First-principles data

With r2SCAN+SOC, we obtain for Ge4HfMo11 in Cc, monoclinic (dopants on mutually distant sites) (remark: doubtful: it includes the strain energy of another functional's geometry) a binding energy E_b of the defect pair (negative for attraction) of 0.064 eV.

Calculations on the (010) surface of RuRh2Pt6 in C2/m (5.8 Å film) with MACE-MPA-0 (machine-learned potential) yield an E_surf of 2.11 J/m2.

With optB86b-vdW, we obtain for FeNi3Pd2Pt2 in P2/m, monoclinic a DOS near E_F (about ±0.4 eV) of 1.281 states/eV per atom, a spin polarisation near the Fermi level of -50.01 % and a largest atomic spin magnetic moment of 3.038 μ_B.

With HSE06, we obtain for the (0 1 0) surface of Al2Ga3NP4 in Cm, monoclinic (film thickness 3.7 Å) an E_surf of 0.62 J/m2.

As measured, AlMn (τ, P4/mmm) has an ordered moment of 1.94 μB (for Mn). With HSE06, we obtain for AlMn in Pm-3m, cubic a DOS near E_F (about ±0.4 eV) of 0.331 states/eV per atom, a spin polarisation near the Fermi level of -55.67 % and a largest atomic spin magnetic moment of 3.915 μ_B.

Calculations on the (110) surface of Y4ScCu5 in P4/mmm (4.8 Å film) with HSE12 (remark: doubtful) yield a DOS near E_F (about ±0.2 eV) of 0.475 states/eV per atom.

With HSEsol, we obtain for the (1 1 0) surface of Ag2Al8Cu3 in Cmmm, orthorhombic (film thickness 13.7 Å) a DOS near E_F (about ±0.2 eV) of 0.274 states/eV per atom.

With HSE06, we obtain for Si substituting for Mg in MgGeP2 in I-42d (1 in 8) a theoretical energy gap between occupied and unoccupied states of 0.000 eV.

Calculations on the (11-20) surface of Au2NiSb6 in P-31m, trigonal (film thickness 13.6 Å) with PBEsol yield a vacuum work function of 4.63 eV.

With PBEsol, we obtain for HgS2Sn in P-1, triclinic a DOS near E_F (about ±0.2 eV) of 0.349 states/eV per atom, a G_Hill of 17.37 GPa, a VRH-averaged elastic modulus E of 45.78 GPa, a Poisson's ratio (Voigt–Reuss–Hill average) of 0.318, an aggregate compressional wave velocity V_P of 3.075 km/s and a speed of sound (shear waves, polycrystal) of 1.590 km/s.

With PBEsol, we obtain for substitutional Mn on the Cd site (next to 4 Se) in Cd4MgS3Se2 in Cm, monoclinic (1 in every 12 substituted) a substitutional energy of 0.56 eV.

With WC, we obtain for substitutional Ru on the vanadium site in trirutile O6Ta2V (1 in every 4 substituted) (remark: not the ground state; doubtful: the moment doesn't fit the electron count, so bands are partly filled on this k-mesh) a total spin magnetic moment of the cell of 8.503 μ_B and a largest atomic spin magnetic moment of 2.313 μ_B.